DFT results

Formula & Symmetry & expt. & Theory & Density [g/cm³] & Energy above competing phases [meV/atom] \\
\hline
strontium selenate (SrSeO$_4$) & Ia-3d, cubic & SrSeO4 (orthorhombic): density = 4.23 g/cm³ & GGA-PBEsol & 4.14 & 108 \\